Calculated properties

With LAK on r²SCAN geometries, we obtain for an O atom (bonded to 2 In and 1 Ga at 1.83 to 2.18 Å) in amorphous InGaZnO4 (defect-free, quenched sample 6) (remark: such values missed their lab check; a learned potential made the glass) a NQCC C_Q for ¹⁷O of 5.02 MHz.